First-principles data

clean Al(111), C atom (in C4H10AlO; bonded to 3 H and Al) of the adsorbed product of the step AlMe2(OiPr) → AlMe(OiPr)* + Me*, surface coverage 0.91 nm⁻² | r2SCAN ΔSCF on r2SCAN+rVV10 geometries (remark: its lab check passed, but had no case like this; the product may have lower forms; the hole is probably overscreened in this small cell) | C 1s core-level binding energy (CLBE, Fermi-level reference, aligned to one measured peak): 283.98 eV
amorphous In-Zn oxide (In:Zn = 2:1), O atom (bonded to 3 In; 2.56 Å from the defect) at an O vacancy holding one H (charge +1; as H on metal; the missing O was bonded to 4 In and 1 Zn; nearest metals Zn at 2.1 Å, In at 2.3 Å, In at 2.3 Å, In at 2.5 Å and In at 2.7 Å) | LAK on r2SCAN geometries (remark: such values missed their lab check; a learned potential made the glass) | ¹⁷O C_Q: 4.94 MHz
a-In–Ga–Zn–O with cation ratio In:Ga:Zn = 2:1:3, O atom (bonded to 3 In and 1 Ga at 1.91 to 2.30 Å), defect-free, melt-quenched sample 6 | HSE06 on r2SCAN geometries (remark: such values missed their lab check; a learned potential made the glass) | ¹⁷O C_Q: 3.09 MHz
a-In–Ga–Zn–O with cation ratio In:Ga:Zn = 2:1:2, O atom (neighbours Zn at 2.01 Å (which has 4 O), In at 2.07 Å (4 O), In at 2.23 Å (6 O), In at 2.30 Å (6 O); 3.77 Å from the defect) at an O vacancy holding one H (charge -1; as H on metal; the missing O was bonded to 2 In and 1 Ga; nearest metals Ga at 1.6 Å, In at 1.6 Å, In at 2.8 Å, Ga at 3.2 Å and Zn at 3.5 Å) | DFT (r2SCAN) (remark: such values missed their lab check; a learned potential made the glass; it may ionize in a larger cell; metals trap two of the electrons, and in HSE06 such forms are almost never as stable as charge +1) | ¹⁷O C_Q: 2.11 MHz | quadrupolar asymmetry: 0.52
a shorted capacitor of wurtzite Al0.67Sc0.33N (0001) between Mo(110) electrodes, 8 cation planes thick, ordered alloy with zigzag chains of the rarer cation, bcc Mo strained to fit the film, abrupt single-domain model, with Pt in place of the metal of the electrode's first plane at its top interface, at the top electrode | RPBE on r2SCAN+rVV10 geometries (remark: the same calculation in r2SCAN+rVV10 missed its lab check; an electrode reconstructed; includes any change in the interface's bonding) | electron barrier change ΔΦn upon polarization switching (away from the electrode minus toward it): 0.22 eV
gas-phase dissociation LaCl2(OEt) → LaCl(OEt) + Cl | B2GP-PLYP-D3(BJ)//ωB97X-D3(BJ) (remark: not checked against measurements) | D_0: 5.24 eV
4H-carborundum (space group P6₃mc), Fe-on-Si substitution (Fe_{Si}), at a hexagonal (h) Si lattice site, total spin moment 5 μB in the -1 charge state and 4 μB in the -2 charge state | DD-r2SCAN + one-dimensional multiphonon theory with HSE06 coupling (remark: such values missed their lab check badly, and real capture can be far faster) | direct multiphonon electron capture cross-section at 300 K, charge state -1: 8.7e-19 cm²
amorphous Si₃N₄ slab bearing 4.3 NH₂ and 4.3 NH per square nanometer of surface, band of the N-H stretch of NH bonded to Hf and Si (one mode per cell) at the reacting site after the step N-H* + Hf(NMe2)4 → N-Hf(NMe2)3* + HNMe2, 1.2 nm² per periodic cell | DFT (PBEsol) (remark: not checked against measurements; one small patch, and a learned potential made the glass; the product may have lower forms) | infrared intensity per cell for polarization perpendicular to the surface: 0.9 km/mol
α-Al₂O₃ (surface orientation (11̄02), no adsorbates), ordered monolayer of the sulfonic acid C6H6O3S (R-SO3H → RSO3* + H*, R = phenyl, H* on a surface anion), coverage 2.74 molecules nm⁻², 2 per surface cell | optB88-vdW on rev-vdW-DF2 geometries (remark: this kind of calculation missed its lab check; such changes were mostly too negative) | work function change upon coating (vacuum level shift, no band bending): -0.82 eV
Al4Sb3As (space group P-43m), interstitial Ti, an ordered alloy, in the growth that favours it most, with chemical potentials relative to the elements of -1.17 eV for Ti | r2SCAN+rVV10 with HSE06 band edges (remark: a lower state may be missing; an unsure finite-size correction; not checked against measurements) | formation energy (charge +3, Fermi level at VBM): 0.93 eV
amorphous In-Ga-Zn oxide (In:Ga:Zn = 10:1:1), In atom (bonded to 6 O; 2.67 Å from the defect) at interstitial H (charge +1; as a hydroxyl; nearest metals In at 2.6 Å, Ga at 2.7 Å, In at 2.7 Å, In at 3.3 Å and In at 3.4 Å) | HSE06 on r2SCAN geometries (remark: such values missed their lab check, which had only other elements; a learned potential made the glass; includes a lasting rearrangement of the glass) | nuclear quadrupole interaction constant C_Q(¹¹⁵In): -94 MHz
Ge at the coincidence interface of Cu(111) with Si-terminated 3C-SiC(111), most stable site, one solute atom per 0.72 nm², matched at 13:9 surface cells, rotated by 13.9°, SiC strained by -1.4% and -1.4% | DFT (r2SCAN) (remark: an idealized interface, with no sites tried inside the SiC) | r_min(Ge–Si) measured from the solute: 2.41 Å | r_min(Ge–Cu) measured from the solute: 2.51 Å | Bader partial charge of the Ge impurity atom: -0.31 e | Hirshfeld magnetic moment of the germanium solute: 0.00 μB | Ge solute Voronoi volume: 12.6 Å3
wurtzite aluminium nitride (space group P6₃mc), C-Ga pair (C_{N}–Ga_{Al}), charge state -1 | DFT (r2SCAN) (remark: such values missed their lab check) | initial-state N 1s core-level binding-energy shift relative to the perfect crystal, averaged over 3 atoms 2.5 Å from the defect center: -0.49 eV | initial-state N 1s core-level binding-energy shift relative to the perfect crystal, averaged over 2 atoms 3.3 Å from the defect center: -0.55 eV | initial-state N 1s core-level binding-energy shift relative to the perfect crystal, averaged over 3 atoms 3.9 Å from the defect center: -0.58 eV
a-In–Ga–Zn–O with cation ratio In:Ga:Zn = 2:3:1, In atom (with a share of the trapped electrons; neighbours O at 2.11, 2.21, 2.23, 2.37 and 2.38 Å; nearest metal In at 2.80 Å; 4.42 Å from the defect) at an O vacancy holding one H (charge -1; as H on metal; the missing O was bonded to 3 In and 1 Ga; nearest metals Ga at 2.0 Å, In at 2.3 Å, In at 2.3 Å, In at 2.4 Å and Ga at 2.8 Å) | r2SCAN ΔSCF (remark: not checked against measurements; a learned potential made the glass; it may ionize in a larger cell; metals trap two of the electrons, and in HSE06 such forms are almost never as stable as charge +1; includes a lasting rearrangement of the glass; without the cell's charged background, about 0.2 eV higher per unit of positive charge) | In 3d BE shift vs. mean In BE of the defect-free film: -0.71 eV
amorphous indium-zinc oxide (1:3 In:Zn), O atom (bonded to 3 In and 1 Zn; 2.36 Å from the defect) at an O vacancy (charge +2; the missing O was bonded to 2 In and 1 Zn; nearest metals In at 2.4 Å, In at 2.4 Å, Zn at 2.7 Å, Zn at 3.0 Å and Zn at 3.4 Å) | LAK on r2SCAN geometries (remark: such values missed their lab check; a learned potential made the glass) | ¹⁷O C_Q: 3.52 MHz
clean Ru(0001), ordered monolayer of the sulfonic acid C10H5F17O3S (R-SO3H → RSO3* + ½ H2, R = 1H,1H,2H,2H-perfluorodecyl), coverage 2.65 molecules nm⁻², 1 per surface cell | rev-vdW-DF2 (remark: this kind of calculation missed its lab check) | monolayer thickness (top atom of the uncoated surface to top atom of the molecules, excluding H): 12.8 Å
monoclinic ZrO2 (space group P21/c), Hf on Zr's site next to Nb on Zr's site, charge -1, spin 1, about C1 symmetry, nucleus: Hf with 7 O at 2.06 to 2.25 Å, part of the defect, 4.06 Å from the atom with the most spin | PBEsol on HSE06 geometries | net spin within the atom's Voronoi cell: 0.007 electrons
surface reaction SiH₂Cl₂* → SiHCl₂* + H* over IrSi(011), Si-terminated, axes b < a < c, with a preadsorbed Cl density of 8.9 per nm², slab cell with a surface area of 1.57 nm² | harmonic transition-state theory on r2SCAN+rVV10//rev-vdW-DF2 (remark: the same calculation in rev-vdW-DF2 missed its lab check on clean surfaces' barriers) | log10 of the forward rate constant in s⁻¹ at 200 °C: 3.1 | log10 of the forward rate constant in s⁻¹ at 300 °C: 4.5 | log10 of the forward rate constant in s⁻¹ at 400 °C: 5.5 | log10 of the reactive sticking coefficient at 300 °C, neglecting site blocking by the layer: -8.5
α-cristobalite SiO₂(101) slab with single (Q3) silanols at a coverage of 4.9 nm⁻², F atom (in ClF2; bonded to Cl; F-Cl 1.77 Å) of reacted ClF3 (split into ClF2HO (with OH from the slab, with no bond to the surface) and F (on Si)), surface coverage 0.61 nm⁻² | HSE06 ΔSCF on r2SCAN+rVV10 geometries (remark: not checked against measurements; other products may be lower) | F 1s binding energy shift with respect to the mean F bonded to Cl in the free ClF₃ molecule (3 atoms): -3.48 eV
cobalt metal (space group P6₃/mmc), randomly located nitrogen interstitial defects (N_i), concentration of 12.0 per 100 lattice sites, magnetic moments initialized parallel | LDA on PBEsol geometries | electronic density of states at the Fermi energy, N(EF): 1.0 states/(eV atom)
(111) CaF₂ surface, reaction Ca(NMe2)2* → Ca vacancy + Ca(NMe2)2(g) at a top Ca atom (originally bonded to 7 F), 1.52 nm² slab cell | rev-vdW-DF2//r2SCAN+rVV10 (remark: not checked against measurements; a state may be metastable) | E_des(etch product): 4.83 eV
B1 magnesium monoxide, Ga-Ga pair (Ga_{Mg}–Ga_{Mg}), ground-state configuration in each charge state | DD-r2SCAN (remark: the pair may not be bound; not checked against measurements) | minimum eigenvalue of the elastic dipole tensor P(q = -2), electron chemical potential at the VBM (positive for a defect that expands the host): 27.8 eV | intermediate principal component of the defect elastic dipole in charge state -2, Fermi energy at the valence-band maximum, positive for a defect that expands the host: 32.6 eV | highest elastic dipole principal value for the defect with charge -2, Fermi level at the top of the valence band (expansion positive): 39.0 eV
InGaZnO₄ (amorphous, quench rate = 3 K/ps), O atom (bonded to 1 In and 3 Zn; 3.49 Å from the defect) at an O vacancy with one H 2.2 Å away (charge -1; as H on metal; the missing O was bonded to 2 Ga and 1 Zn; the metals nearest to the vacant site are Ga at 1.6 Å, Ga at 1.6 Å, Zn at 2.1 Å, Ga at 3.2 Å and Zn at 3.4 Å) | LAK on r2SCAN geometries (remark: such values missed their lab check; a learned potential made the glass; metals trap two of the electrons, and in HSE06 such forms are almost never as stable as charge +1; the sign means little, as η is near 1) | ¹⁷O C_Q: -0.96 MHz
wurtzite zinc monoxide, As at an interstitial site (Asᵢ), +3 charge state, 1 × 10²⁰ defects per cm³, excluding scattering by free carriers, isotropic average | r2SCAN + T-matrix and Boltzmann transport (remark: this method missed its lab check on dopants that give free carriers; the defect's scattering is probably a little low; its structure depends on the supercell's size) | κ_lat at 300 K with defect-induced IFC changes alone (defect mass set to zero): 20.7 W m-1 K-1
zircon-type hafnium(IV) silicate, Ti-on-Hf substitution (Ti_{Hf}), charge +1, spin 1/2, about C1 symmetry, nucleus: O with 1 Si at 1.65 Å and 2 Hf at 2.17 to 2.26 Å, 2.41 Å from the atom with the most spin | r2SCAN on HSE06 geometries (remark: in a test radical the isotropic part was over 25% off the all-electron value) | a_iso(¹⁷O): -42.0 MHz | anisotropic ¹⁷O hyperfine coupling constant b (A∥ = a + 2b): -38.1 MHz
diffusion of the pair of substitutional Ti and a vacancy on Si sites along the (211) twin boundary in C11b WSi2 | DFT (PBEsol) (remark: not checked against measurements) | diffusion barrier along [12̄0]: 3.00 eV | diffusion barrier along [215̄]: 3.32 eV | minimum migration barrier over directions, relative to the bulk value: 1.76 eV
zinc-blende gallium monoarsenide, Pd-on-Ga substitution (Pd_{Ga}), charge 0, spin 3/2, about Td symmetry, nucleus: As with 4 Ga at 2.45 to 2.46 Å, 6.18 Å from the atom with the most spin, mean of 12 alike | hybrid DFT (HSE06) (remark: the ground state is unsure; the isotropic part lacks core polarization; in a test radical the isotropic part was over 25% off the all-electron value) | A_iso(⁷⁵As): 12.5 MHz | ⁷⁵As anisotropic HFCC (A∥ − A_iso)/2: 3.98 MHz
vanadium disilicide (space group P6₂22), bound F–vacancy pair, with the vacancy on the Si site, | r2SCAN+rVV10 on rescaled r2SCAN geometries (remark: not checked against measurements) | log10 of the vacancy-to-host-atom ratio at which half of the fluorine is trapped at 100 °C: -43.4 | log10 of the vacancy-to-host-atom ratio at which half of the fluorine is trapped at 400 °C: -24.3 | log10 of the vacancy-to-host-atom ratio at which half of the fluorine is trapped at 800 °C: -15.5
the product complex of the gas-phase protolysis Ta((CH3)3CN)(N(CH3)2)3 + (CH3)2NNH2 → Ta(CH3N(CH3)NH)((CH3)3CN)(N(CH3)2)2 + HN(CH3)2, singlet | ωB97X-D3(BJ) | hydrogen–nitrogen distance for the bond that the reaction forms: 1.03 Å | Mayer bond order (MBO) of the H–N bond created during the reaction: 0.91
cobalt at a coherent Σ3 (111)[11̄0] twin boundary in face-centered cubic iridium, substitutional solute on the Ir site, 3.12 atoms nm⁻² | DFT (PBEsol) | magnetic moment at the Co solute site: 1.47 μB
anatase TiO2 (space group I41/amd), Mg on Ti's site, net spin 1 μB at charge -1 and 0 μB at charge -2 | DD-r2SCAN (remark: one charge is never the lowest (negative U); such barriers missed their lab check, and real ones can be far lower) | classical electron trapping barrier from configuration-coordinate potential energy curves, defect charge -1 before capture: 0.27 eV
bare WC(0001), ending in W, ordered monolayer of the carboxylic acid C5H10O2 (R-COOH → RCOO* + ½ H2, R = butyl), 5.47 molecules per nm², 2 per cell | rev-vdW-DF2 (remark: this kind of calculation missed its lab check; such changes were mostly too negative; a carboxylate has bent over, and binds through its carbon too) | ΔΦ: -1.24 eV